First-principles data

## Ir4P3N5 in P1
LDA results
mixing enthalpy with respect to P21/c IrN2 and P21/c IrP2: 105.0 meV per atom